First-principles data

We ran r²SCAN+rVV10 and r²SCAN on stannic sulfide (SnS$_2$) (R$\bar{3}$m) and found that its Fröhlich coupling constant α for electrons is 1.22, its E$_b$ (electron polaron) is 45 meV, its electron polaron effective mass is 0.68 m_e and its average energy of the polar longitudinal-optic modes is 37 meV.

When BSeF (P3m1) (temp. 600 K) is calculated with r²SCAN+rVV10, the lattice thermal conductivity (k$_L$) is 6.0 W/(m·K), the κ$_{lat}$ without phonon-isotope scattering is 6.0 W/(m·K), the lattice thermal conductivity at a grain size of 100 nm is 3.8 W/(m·K), the thermal diffusivity α (lattice only) is 2.5 mm²/s, the heat capacity at constant volume (C$_v$) is 2.36 MJ/(m³ K) and the heat-capacity-weighted anharmonic linewidth-to-frequency ratio in percent is 7.2.

We ran r²SCAN and HSE06 on CaRuO$_4$ (I4$_1$/amd) and found that its ε(0) is 13.2.

When holes in orthorhombic Ga2Se3 (Imm2) is calculated with HSE06 + SOC, the Seebeck coefficient S at T = 600 K and doping concentration 1e+18 cm⁻³ is 634 μV K⁻¹, the Seebeck coefficient S at T = 600 K and doping concentration 1e+19 cm⁻³ is 436 μV K⁻¹, the Seebeck coefficient S at T = 600 K and doping concentration 1e+20 cm⁻³ is 241 μV K⁻¹ and the Seebeck coefficient S at T = 600 K and doping concentration 1e+21 cm⁻³ is 71 μV K⁻¹.

When C5H11KO8S (P21) is calculated with r²SCAN+rVV10 and r²SCAN, the stiffness coefficient c$_{46}$ is 1.1 GPa.

We ran HSE06 on BaBS$_3$ (P1) and found that its optical dielectric constant is 4.25, its RI is 2.06, its Δn is 0.327, its below-bandgap Fresnel reflectance is 0.120 and its electronic part of the polarisability (α$_{el}$) is 15.5 Å³ per formula unit.

When L10 manganese aluminum is calculated with r2SCAN, the V/N is 13.9 Å³/atom.

When AgCuGa$_2$Se$_4$ (I$\bar{4}$) is calculated with r²SCAN + SOC (remark: The undoped crystal's own electrons and holes change the coefficient by 10 μV/K or more up to 10¹⁸ per cm³ at 600 K and up to 10¹⁹ at 900 K, and the second set's often at heavier doping and lower temperature too. Those values, of which some even have their sign reversed, hang on the gap, and on giving electrons and holes the same relaxation time. r2SCAN usually makes a gap too narrow. HSE06 gives these bands a gap of 1.28 eV), the intrinsic carrier concentration at 300 K is 7.8e+13 cm^-3, the intrinsic carrier concentration at 600 K is 6.4e+16 cm^-3 and the intrinsic carrier concentration at 900 K is 8.9e+17 cm^-3.

We ran r2SCAN on L12 Cu3Ag (Pm-3m) and found that its rms vibrational amplitude of copper along a single axis at T = 298 K is 0.093 Å and its rms vibrational amplitude of silver along a single axis at T = 298 K is 0.081 Å.

When La3Ga3Al2SnO14 (P321) is calculated with r2SCAN, the computed minimum direct band gap with spin-orbit coupling is 4.60 eV.

When CaNi3(P2O7)2 (P21/c) (at 300 K) is calculated with r²SCAN+U, the lattice thermal conductivity (k$_L$) is 3.3 W/(m·K), the κ$_{lat}$ without phonon-isotope scattering is 3.3 W/(m·K), the lattice thermal conductivity at a grain size of 100 nm is 2.6 W/(m·K), the thermal diffusivity α (lattice only) is 1.3 mm²/s, the heat capacity at constant volume (C$_v$) is 2.47 MJ/(m³ K) and the heat-capacity-weighted anharmonic linewidth-to-frequency ratio in percent is 1.9.

We ran r²SCAN+rVV10 on Pt$_2$SnS$_6$ (C2/m) and found that its formation energy per atom is -0.49 eV per atom.

We ran r²SCAN+rVV10 on beta-germanium(IV) selenide and found that its heat capacity per unit mass at constant volume and 298 K is 0.304 kJ/(kg K).

When CsSb2F7 (C2/c) is calculated with r2SCAN (remark: has imaginary modes), the maximum imaginary frequency in the phonon spectrum (given as negative) is -19 cm-1, the ω$_{max}$ is 594 cm-1 and the highest LO phonon frequency at Γ is 594 cm-1.

When BiMg$_2$AlO$_6$ (R3) is calculated with r2SCAN (remark: signs depend on the cell's orientation), the d11 coefficient is 0.2 pC/N, the d14 coefficient is -0.2 pC/N, the d15 coefficient is -2.6 pC/N, the d22 coefficient is -0.6 pC/N, the d31 coefficient is 0.8 pC/N and the d33 coefficient is -1.1 pC/N.

When Y3RhIn5 (P-62m) is calculated with r2SCAN, the ρ (I ∥ a) at 300 K is 25 micro-ohm cm and the ρ$_c$(300 K) is 32 micro-ohm cm.

We ran r²SCAN + SOC on valence-band holes in LaIrO$_3$ (Pnma) (remark: The undoped crystal's own electrons and holes change the coefficient by 10 μV/K or more up to 10¹⁹ per cm³ at 900 K, and the second set's often at heavier doping and lower temperature too. Those values hang on the gap, and on giving electrons and holes the same relaxation time. r2SCAN usually makes a gap too narrow. HSE06 gives these bands a gap of 2.16 eV) and found that its Seebeck coefficient S at T = 600 K and doping concentration 1e+18 cm⁻³ is 715 μV K⁻¹, its Seebeck coefficient S at T = 600 K and doping concentration 1e+19 cm⁻³ is 518 μV K⁻¹, its Seebeck coefficient S at T = 600 K and doping concentration 1e+20 cm⁻³ is 323 μV K⁻¹ and its Seebeck coefficient S at T = 600 K and doping concentration 1e+21 cm⁻³ is 148 μV K⁻¹.

When C$_5$H$_{12}$ClNO$_2$ (P2$_1$) is calculated with r²SCAN+rVV10, the mean phonon frequency ⟨ω⟩ for C atoms is 844 cm-1, the mean phonon frequency ⟨ω⟩ for H atoms is 1687 cm-1, the mean phonon frequency ⟨ω⟩ for O atoms is 488 cm-1, the mean phonon frequency ⟨ω⟩ for N atoms is 729 cm-1 and the mean phonon frequency ⟨ω⟩ for Cl atoms is 126 cm-1.

We ran r2SCAN on ordered CuAlSe$_{1.5}$S$_{0.5}$ (C2) and found that its highest polar LO phonon frequency is 448 cm-1.

We ran r²SCAN+rVV10 on As2Te5 (C2/m) (at 300 K) and found that its frequency below which phonons contribute 50% of κ$_L$ is 37 cm-1 and its frequency below which phonons contribute 90% of κ$_L$ is 124 cm-1.

We ran r²SCAN+U+rVV10 on FeCl3 (P312) (at 300 K) and found that its phonon thermal conductivity along the a axis is 4.7 W/(m·K), its b-axis lattice thermal conductivity is 4.7 W/(m·K) and its lattice thermal conductivity along the c axis is 0.86 W/(m·K).

We ran HSE06 + SOC on Ag$_2$BeSnS$_4$ (I$\bar{4}$2m) and found that its intrinsic a-axis conductivity normalised by the relaxation time τ at 900 K is 0.0012 ×10¹⁸ per Ω m s and its intrinsic c-axis conductivity per unit relaxation time (σ$_c$/τ) at T = 900 K is 0.00068 ×10¹⁸ per Ω m s.

We ran r2SCAN on Cu$_2$SiSe$_3$ (Cmc2$_1$) and found that its mean phonon frequency ⟨ω⟩ for Cu atoms is 119 cm-1, its mean phonon frequency ⟨ω⟩ for Si atoms is 336 cm-1 and its mean phonon frequency ⟨ω⟩ for Se atoms is 161 cm-1.

We ran r2SCAN on BaY$_2$Si$_2$O$_7$F$_2$ (P$\bar{1}$) (temp. 300 K) and found that its phonon thermal conductivity along the a axis is 2.9 W/(m·K), its b-axis lattice thermal conductivity is 3.4 W/(m·K) and its lattice thermal conductivity along the c axis is 3.1 W/(m·K).